Computed values

orthorhombic CoPdGeSi (Pmn2$_{1}$, no. 31) was studied in LDA, where its cell volume per atom equals 13 Å³ per atom.

orthorhombic PdPt$_{2}$ (Immm, no. 71) was studied in PBE (remark: doubtful: it includes the strain energy of another functional's geometry), where its heat of formation equals 0.0 eV/atom.

tetragonal MnFe$_{6}$Pt$_{2}$Ni (P4mm, no. 99) was studied in PET-OMat-S (machine-learned potential), where its bulk modulus K equals 164 GPa.

monoclinic AlB$_{3}$N$_{4}$ (Pm, no. 6) (sheared by +5.4% between the [100] and [010] axes) was studied in LDA, where its m$_{e}$* equals 0.62 mₑ.

tetragonal Cd$_{3}$SeTe$_{2}$ (I$\bar{4}$m2, no. 119) was studied in MACE-MPA-0 (machine-learned potential), where its cell volume per atom equals 34 Å³ per atom.

Within MACE-MPA-0 (machine-learned potential), SnCuO2 (P4mm) (remark: doubtful: it includes the strain energy of another functional's geometry) is found to have a heat of formation of -0.9 eV/atom.

Within PBEsol, Al3PAs2 (Cmc21) (-1.5% uniaxial strain along [010]) is found to have a static dielectric constant of 11.

Within MACE-MPA-0 (machine-learned potential), GeSi2O6 (C222) (+2% uniaxial strain along [001]) is found to have a strain energy E$_{s}$ of 1.511 meV/atom and a uniaxial tensile stress (negative in compression) of 1.649 GPa.